Ti2Pt2InBi (110) in I-42d, d_slab = 4.4 Å / rMS-RPBEl / work function: 3.95 eV
WMo2Ru3 in P-6m2 / r2SCAN / energy of formation: 0.11 eV per atom
Sc4C2SbAs in Amm2 / vdW-DF-cx / density of states within about 0.4 eV of the Fermi level: 0.294 states/eV per atom
MnFe2Ni2 in P4/mmm / r2SCAN / energy of formation: -0.07 eV per atom
TiTaO4 in P2/c, (001) surface, 7.5 Å film / PBEsol / surface energy: 1.47 J/m²
InGeTe2 (11-20) in R-3m, d_slab = 6.4 Å / LDA / work function: 4.85 eV
BaSr2SnO in P4/mmm / r2SCAN / volume: 29.2 Å³ per atom
Ru4Ni3 in C2/m / MS-PBEl (remark: doubtful: it includes the strain energy of another functional's geometry) / energy of formation: 0.11 eV per atom